Simulation summary

crystal	space group	method	ΔH_mix relative to CoAsS (Pca21) and CoSbS (Pca21) [meV atom⁻¹]
Co2SbAsS2	P21	DFT-LDA	22.96